Calculated properties

| compound | case | functional | remark | result |
|---|---|---|---|---|
| interstitial oxygen near the interfaces of SiO$_{2}$ with the two polar faces of 4H-SiC (model 3) | 1.0 Å into a-SiO$_{2}$ from interface 1 (Si-face 4H-SiC(0001)/SiO$_{2}$), coordinated by 2 Si in charge state 0, by 2 Si in charge state -2 | HISS | one site in one model; one charge is only metastable; the defect moves or rebonds away from this site; the same calculation in HSE06 missed its lab check | Fermi level above the 4H-SiC VBM at which charge states 0 and -2 have equal formation energy 4.08 eV |
| near-interfacial Si-site C in the Al$_{2}$O$_{3}$/4H-SiC(0001) system | interface 1: Al$_{2}$O$_{3}$ on the (0001) Si-polar face of 4H-SiC, site 3.4 Å into the 4H-SiC, 4 C neighbours | HSE06 hybrid DFT | one site in one model; one charge is only metastable; this method missed its lab check | Fermi level above the 4H-SiC VBM at which charge states +1 and 0 have equal formation energy -0.32 eV; E$_{C}$ − ε(+1/0) of 4H-SiC 3.46 eV; thermodynamic charge-state transition energy (+1/0) measured from the valence band top of amorphous Al$_{2}$O$_{3}$ 1.23 eV; separation between the amorphous Al$_{2}$O$_{3}$ conduction-band edge and the +1/0 trap level, E$_{C}$ − E$_{t}$ 4.21 eV; Fermi level above the 4H-SiC VBM at which charge states 0 and -1 have equal formation energy 3.64 eV; E$_{C}$ − ε(0/-1) of 4H-SiC -0.50 eV |